Simulation summary

optB88-vdW on rev-vdW-DF2 geometries predicts that an ordered monolayer of the phosphonic acid C18H39O3P (R-PO(OH)2 → RPO3H* + ½ H2, R = octadecyl) on unmodified copper (100) (remark: this kind of calculation missed its lab check; at one density or more, a proton has passed between the heads, so the equation gives their average form) has a most favourable monolayer density in terms of energy per molecule (of 3.94, 4.51 and 5.26) of 4.51 molecules/nm².
r2SCAN+rVV10 on rev-vdW-DF2 geometries predicts that an ordered monolayer of the thiol C11H24OS (R-SH → RS* + ½ H2, R = 11-hydroxyundecyl) on adsorbate-free TiN(100) (remark: this kind of calculation missed its lab check) has a most favourable monolayer density in terms of energy per molecule (of 3.2, 3.74 and 4.48) of 4.48 molecules/nm².
BEEF-vdW on rev-vdW-DF2 geometries gives an ordered monolayer of the thiol C8H18S (R-SH → RS* + H*, R = octyl, H* on a surface anion) on bare (001)-oriented monoclinic HfO2 surface (remark: this kind of calculation missed its lab check; at one density or more, includes a rearrangement of the surface) a grafting density that minimizes the energy per molecule (candidates 2.53 and 3.79) of 2.53 molecules/nm².
r2SCAN+rVV10 on rev-vdW-DF2 geometries gives an ordered monolayer of the phosphonic acid C4H11O3P (R-PO(OH)2 → RPO3H* + H*, R = butyl, H* on a surface anion) on bare (001)-oriented monoclinic WO3 surface (remark: this kind of calculation missed its lab check; at one density or more, protons moved, so the layer isn't quite the equation's product) a grafting density that minimizes the energy per molecule (candidates 1.84 and 3.69) of 1.84 molecules/nm².
optB88-vdW on rev-vdW-DF2 geometries gives an ordered monolayer of the alcohol C18H38O (R-OH → RO* + H*, R = octadecyl, H* on a surface anion) on α-Al2O3 (surface orientation (0001), no adsorbates) (remark: this kind of calculation missed its lab check) a most favourable monolayer density in terms of energy per molecule (of 2.56, 3.41 and 5.11) of 3.41 molecules/nm².
BEEF-vdW on rev-vdW-DF2 geometries gives an ordered monolayer of the sulfonic acid C18H38O3S (R-SO3H → RSO3* + H*, R = octadecyl, H* on a surface anion) on adsorbate-free Cu2O(111) (remark: this kind of calculation missed its lab check; a non-stoichiometric surface may be more stable; at one density or more, not every molecule is bonded to the surface; at one density or more, protons moved, so the layer isn't quite the equation's product; at one density or more, includes a rearrangement of the surface) a grafting density that minimizes the energy per molecule (candidates 3.23 and 4.84) of 3.23 molecules/nm².
r2SCAN+rVV10 on rev-vdW-DF2 geometries predicts that an ordered monolayer of the thiol C11H24OS (R-SH → RS* + ½ H2, R = 11-hydroxyundecyl) on unmodified tungsten (110) (remark: this kind of calculation missed its lab check) has a most favourable monolayer density in terms of energy per molecule (of 3.54, 4.04 and 4.72) of 3.54 molecules/nm².
optB88-vdW on rev-vdW-DF2 geometries predicts that an ordered monolayer of the thiol C11H24OS (R-SH → RS* + H*, R = 11-hydroxyundecyl, H* on a surface anion) on clean anatase TiO2(101) surface (remark: this kind of calculation missed its lab check; at one density or more, protons moved, so the layer isn't quite the equation's product) has a most favourable monolayer density in terms of energy per molecule (of 2.58, 3.45 and 5.17) of 2.58 molecules/nm².
rev-vdW-DF2 gives an ordered monolayer of the alkene C4H8 (Si-H* + R-CH=CH2 → Si-CH2CH2R*, R = ethyl) on (111) face of Si with one Si–H bond per top-layer atom (remark: this kind of calculation missed its lab check) a most favourable monolayer density in terms of energy per molecule (of 3.13, 3.91 and 5.21) of 3.91 molecules/nm².
optB88-vdW on rev-vdW-DF2 geometries gives an ordered monolayer of the carboxylic acid C13H26O2 (R-COOH → RCOO* + ½ H2, R = dodecyl) on unmodified molybdenum (110) (remark: this kind of calculation missed its lab check; at one density or more, a carboxylate has bent over, and binds through its carbon too) a most favourable monolayer density in terms of energy per molecule (of 3.58, 4.09 and 4.77) of 3.58 molecules/nm².
rev-vdW-DF2 gives an ordered monolayer of the thiol C12H10S (R-SH → RS* + ½ H2, R = biphenyl-4-yl) on bare Pt(111) (remark: this kind of calculation missed its lab check) a most favourable monolayer density in terms of energy per molecule (of 3.75, 4.28 and 5) of 3.75 molecules/nm².
r2SCAN+rVV10 on rev-vdW-DF2 geometries predicts that an ordered monolayer of the phosphonic acid C8H19O3P (R-PO(OH)2 → RPO3H* + ½ H2, R = octyl) on unmodified tantalum (110) (remark: this kind of calculation missed its lab check) has a most favourable monolayer density in terms of energy per molecule (of 3.72, 4.35 and 5.21) of 4.35 molecules/nm².
rev-vdW-DF2 gives an ordered monolayer of the aminosilane C10H17NSi (O-H* + R-SiMe2(NMe2) → O-SiMe2R* + HNMe2, R = phenyl) on α-SiO2(0001) (quartz) bearing 9.7 geminal Si-OH groups per nm² (remark: this kind of calculation missed its lab check; at one density or more, includes a rearrangement of the surface) a most favourable monolayer density in terms of energy per molecule (of 1.95, 2.44 and 3.25) of 1.95 molecules/nm².
rev-vdW-DF2 predicts that an ordered monolayer of the phosphonic acid C2H7O3P (R-PO(OH)2 → RPO3H* + H*, R = ethyl, H* on a surface anion) on bare (-111)-oriented monoclinic ZrO2 surface (remark: this kind of calculation missed its lab check; at one density or more, a proton has passed between the heads, so the equation gives their average form; at one density or more, protons moved, so the layer isn't quite the equation's product) has a grafting density that minimizes the energy per molecule (candidates 2.25 and 4.51) of 2.25 molecules/nm².
optB88-vdW on rev-vdW-DF2 geometries gives an ordered monolayer of the thiol C10H5F17S (R-SH → RS* + ½ H2, R = 1H,1H,2H,2H-perfluorodecyl) on unmodified silver (111) (remark: this kind of calculation missed its lab check; without the metal adatoms that real thiolates bind) a most favourable monolayer density in terms of energy per molecule (of 2.32, 2.78 and 3.47) of 3.47 molecules/nm².
BEEF-vdW on rev-vdW-DF2 geometries gives an ordered monolayer of the thiol C18H38S (R-SH → RS* + H*, R = octadecyl, H* on a surface anion) on bare wurtzite ZnO(10-10) (remark: this kind of calculation missed its lab check) a most favourable monolayer density in terms of energy per molecule (of 2.98, 3.98 and 4.47) of 3.98 molecules/nm².
rev-vdW-DF2 predicts that an ordered monolayer of the alkyne C6H10 (R-C≡CH → RCC* + ½ H2, R = butyl) on bare Ru(0001) (remark: this kind of calculation missed its lab check) has a most favourable monolayer density in terms of energy per molecule (of 3.97, 4.54 and 5.29) of 3.97 molecules/nm².